Computed values

| formula | symmetry | case | method | remark | result |
|---|---|---|---|---|---|
| Ba-Cu-Zn compound BaCuZn2 | Cmcm | +0.75% uniaxial deformation along [100] | DFT (LDA) | - | average DOS within approximately ±0.2 eV of the Fermi level 0.504 states/eV per atom |
| lead niobium sulfide (PbNbS3) | Pm-3m | - | rMS-RPBEl | - | average DOS within approximately ±0.2 eV of the Fermi level 0.378 states/eV per atom |
| Pt-Cu-Al compound PtCuAl2 | Imm2 | - | optB88-vdW | - | average DOS within approximately ±0.2 eV of the Fermi level 0.340 states/eV per atom; Fermi-surface average of v_F 7.749 10⁵ m/s |
| Co4Sn | R-3m | - | DFT-r2SCAN | - | average DOS within approximately ±0.2 eV of the Fermi level 0.910 states/eV per atom; spin polarisation in the vicinity of the Fermi level -68.21 %; C11 147.8 GPa; C12 153.9 GPa; C13 98.63 GPa; C33 235.2 GPa |
| Ru-W-Pt-Al compound RuWPtAl | F-43m | - | DFT-HSE06 | - | average DOS within approximately ±0.2 eV of the Fermi level 0.739 states/eV per atom; Fermi-surface average of v_F 3.206 10⁵ m/s |
| Ag-In-Sn compound AgInSn | C2/m | -2% uniaxial deformation along [001] | DFT-HSE06 | doubtful: it relaxed to a cell whose proportions differ from the given one's by over 8% | average DOS within approximately ±0.2 eV of the Fermi level 0.396 states/eV per atom; E_strained − E_unstrained 1.374 meV per atom; σ (uniaxial, tension positive) -0.804 GPa |
| Ni-Cu-Sn compound Ni3Cu3Sn2 | Pmmm | - | DFT-PBEsol | - | average DOS within approximately ±0.2 eV of the Fermi level 0.545 states/eV per atom; Hill shear modulus 49.52 GPa; VRH Young's modulus 134.9 GPa; polycrystalline Poisson's ratio ν (Hill average) 0.362; longitudinal sound velocity v_l (polycrystalline) 4.876 km/s; transverse acoustic velocity v_T in polycrystalline form 2.268 km/s |
| Mg-Li-Ag compound Mg3LiAg2 | P4/mmm | - | DFT-PBEsol | - | average DOS within approximately ±0.2 eV of the Fermi level 0.318 states/eV per atom |